Mg2AgAu [P4/mmm] by r²SCAN -> hyperbolic bandwidth 0.00 eV, average interband ε₂ between 800 and 2500 nm 29
La2Cu3Au [Fmmm, orthorhombic] by r²SCAN -> hyperbolic bandwidth 0.00 eV, average interband ε₂ between 800 and 2500 nm 42
Ta4C2PS [P-6m2, hexagonal] by r²SCAN -> hyperbolic bandwidth 0.00 eV, average interband ε₂ between 800 and 2500 nm 46
Ag3GeS4 [I-42m] by r²SCAN -> hyperbolic bandwidth 0.00 eV, average interband ε₂ between 800 and 2500 nm 6.2
AgIn2 [Cmmm, orthorhombic] by r²SCAN -> hyperbolic bandwidth 0.00 eV, average interband ε₂ between 800 and 2500 nm 47
Y4Rh2Ag [R-3m] by r²SCAN -> hyperbolic bandwidth 0.00 eV, average interband ε₂ between 800 and 2500 nm 25
CrMnZn [Imm2, orthorhombic] by r²SCAN -> hyperbolic bandwidth 0.54 eV, average interband ε₂ between 800 and 2500 nm 11
La4Sn [Imma, orthorhombic] by r²SCAN -> hyperbolic bandwidth 0.00 eV, average interband ε₂ between 800 and 2500 nm 56
LaAl12 [I4/mmm] by r²SCAN -> hyperbolic bandwidth 0.00 eV, average interband ε₂ between 800 and 2500 nm 109
Pd3Bi2 [Ibam, orthorhombic] by r²SCAN -> hyperbolic bandwidth 0.00 eV, average interband ε₂ between 800 and 2500 nm 51
Y6BiSb3Te2 [C2/m, monoclinic] by r²SCAN+rVV10 -> hyperbolic bandwidth 0.00 eV, average interband ε₂ between 800 and 2500 nm 2.1
Mg4Pd2Zn [P4/mmm, tetragonal] by r²SCAN -> hyperbolic bandwidth 0.00 eV, average interband ε₂ between 800 and 2500 nm 36